DFT results

When monoclinic WAlO4 (C2/m) is calculated with r2SCAN+U, the bulk modulus is 265 GPa.

We ran HSE06 on monoclinic Ge7As5 (C2/m) and found that its computed band gap is 1.76 eV.

When orthorhombic Cs2TeS2 (Cmc2_1) is calculated with HSE06, the computed band gap is 2.10 eV.

When MgZnAs2 (Pca21) is calculated with HSE06 with spin-orbit coupling, the computed band gap is 1.02 eV.

We ran r2SCAN on monoclinic Pd8Fe3 (C2/m) and found that its shear modulus is 60 GPa and its Young's modulus is 163 GPa.

We ran r2SCAN on the (101) surface of triclinic CuV2O6 (copper(II) metavanadate) (P-1) and found that its surface energy is 0.52 J/m².

We ran HSE06 on cubic PaScRa2O6 (Fm-3m) and found that its computed least direct gap is 5.40 eV.

We ran HSE06 on orthorhombic MgCrO4 (magnesium chromate(VI)) (Cmcm) and found that its computed least direct gap is 4.03 eV, its density is 3.18 g/cm³ and its energy above competing phases is 8 meV/atom.

When trigonal Bi2Sn12CdPtIr11Ni (P3m1) is calculated with r2SCAN, the formation energy is -0.22 eV per atom.

We ran r2SCAN+rVV10 on hexagonal V2CrTe3 (P6_3/mcm) and found that its net magnetic moment is 0.67 μB per atom.

We ran HSE06 on monoclinic Tl5GeS4 (C2/m) and found that its computed least direct gap is 0.25 eV.

When tetragonal Ga3PtIr3Mn (I4_1/amd) is calculated with r2SCAN, the shear modulus is 79 GPa and the Young's modulus is 211 GPa.

We ran r2SCAN on the (103) surface of tetragonal Mo4Si7 (P-4c2) (remark: perhaps lowered by a distortion) and found that its surface energy is 1.91 J/m².

When orthorhombic OsRu2Zr3B3 (Pmma) is calculated with r2SCAN, the volume is 13.3 Å³ per atom.

We ran r2SCAN+rVV10 on cubic Be3W3H16C4O12 (P-43n) and found that its density is 3.27 g/cm³ and its cohesive energy is 4.97 eV/atom.

When rhombohedral HfYN (R-3m) is calculated with r2SCAN, the bulk modulus is 121 GPa.

When hexagonal Re4ScN3 (P-6m2) is calculated with r2SCAN, the formation energy is -0.47 eV per atom.

We ran HSE06 on PoO(TeO3) (Ima2) and found that its computed band gap is 3.95 eV.

We ran a search for hops corrected in HSE06 (with a learned potential, which alone relaxed some or all structures) on orthorhombic SnLaSrSbO7 (Imma) (ion: O, by: vacancy, directions: 1) (remark: here with no correction for the supercell's size) and found that its migration barrier for O by vacancies along the easiest path, by HSE06 is 1.53 eV.

When tetragonal Na2RbPO4 (I-42m) is calculated with HSE06, the computed least direct gap is 6.10 eV.

We ran r2SCAN on rhombohedral Ti4KN5 (R-3m) and found that its density is 4.62 g/cm³, its cohesive energy is 5.97 eV/atom and its states at Fermi level is 0.22 per eV per atom.

When triclinic TiHf8Ge15O48 (P1) (nonmagnetic calculation) is calculated with r2SCAN, the density is 5.45 g/cm³ and the cohesive energy is 5.94 eV/atom.

We ran r2SCAN on monoclinic YLiH4 (P2_1/m) and found that its density is 3.07 g/cm³, its energy above competing phases is 42 meV/atom and its cohesive energy is 3.10 eV/atom.

We ran r2SCAN on C15 TaCo2 (Fd-3m) and found that its lead of parallel spins over the best other order is 35 meV per magnetic atom.